Calculated properties

c-In$_2$O$_3$, defect pair of zirconium at the indium position and an oxygen self-interstitial (Zr$_{\mathrm{In}}$–O$_{\mathrm{i}}$), charge 0, spin 1/2, on the In site with 6 O at a mean 2.19 Å, about C1 symmetry, nucleus: In with 6 O at 2.12 to 2.27 Å, 2.59 Å from the atom with the most spin
functional: DD-PBE0 on HSE06 geometries
remark: this charge is never the stable one; the sign means little, as η is near 1
¹¹⁵In nuclear quadrupole coupling constant: 157 MHz